Computed values

[r2SCAN+rVV10] Ag3TeO3F3 [No. 146]: average electron effective mass = 0.25 m_e
[DFT-PBEsol] BiMgRbCl6 [No. 149] (remark: without LO-TO splitting): highest-frequency Γ mode without LO–TO splitting = 285 cm⁻¹
[hybrid DFT (HSE06)] brownmillerite In2Sr2O5 [No. 46], +1.6% biaxial strain parallel to (100): theoretical lowest direct band-gap energy E_dir = 2.317 eV
[DFT-PBEsol] Hf2Cr [C2/m]: bulk elastic modulus = 138 GPa